Calculated properties

Nb₆C₃N (space group R3), neutral V_{Nb} (site 1 of 2), relative to the pure elements, supercell of 40 atoms by DFT-HSE06 (remark: doubtful: it includes the strain energy of another functional's geometry) => defect formation energy 4.83 eV
NbMoCN (space group P-6m2), neutral Mo vacancy, 32-atom cell, from the pure elements by r2SCAN+SOC (remark: doubtful: it includes the strain energy of another functional's geometry) => defect formation energy 3.85 eV
Ti₂InS (space group R3m), neutral Oᵢ, relative to the pure elements, supercell of 28 atoms by DFT (LDA) (remark: doubtful: it includes the strain energy of another functional's geometry) => defect formation energy -3.68 eV
In₆Ga₂N₅As₃ (space group P3m1), neutral Oᵢ, relative to the pure elements, supercell of 48 atoms by DFT-PBEsol (remark: doubtful: the cells may differ in a second way, such as a distortion that only some of them made, so their differences needn't come from the stated change) => defect formation energy -3.12 eV
NbMoO₄ (space group I4̄m2), neutral Nb_{Mo}, relative to the pure elements, supercell of 30 atoms by DFT-PBEsol => defect formation energy -2.28 eV
Ti3Nb3Ir2 (space group Pmm2), neutral Ir vacancy (site 1 of 2), 32-atom cell, from the pure elements by DFT-r2SCAN => defect formation energy 5.40 eV
YAg₆Al₄ (space group P6̄m2), neutral Hᵢ, relative to the pure elements, supercell of 33 atoms by MS0 (remark: doubtful: it includes the strain energy of another functional's geometry) => defect formation energy 0.47 eV
YZr2Pt9 (space group P4/mmm), neutral Pt vacancy (site 3 of 4), 24-atom cell, from the pure elements by vdW-DF3-opt1 (remark: doubtful: it includes the strain energy of another functional's geometry) => defect formation energy 2.46 eV